Within revPBE, YScSi$_{3}$N$_{4}$O$_{3}$ [Cmm2, orthorhombic] (remark: doubtful: it includes the strain energy of another functional's geometry) is found to have an energy of mixing from Y2Si3N4O3 and Sc2Si3N4O3 in the P-421m structure of 3.641 meV/atom.